Simulation summary

BaSn3Te4 (space group Pm-3m) was studied in MS-PBEl (remark: doubtful: the gap is so narrow that the bands may be inverted), where its mean electron mass equals 0.10 m_e. Within r2SCAN+rVV10, Al2P (space group P-3m1) is found to have an energy of formation of 0.16 eV/atom. Mg6TiO8 (space group Fm-3m) was studied in HSE06+BSE, where its binding energy of the lowest direct exciton equals 1.841 eV, its energy of the lowest bright exciton equals 3.792 eV and its refractive index at 589 nm with excitons equals 1.905. Within r2SCAN+SOC, RbSrRhF6 (space group P312) (remark: doubtful) is found to have a mean electron mass of 5.70 m_e.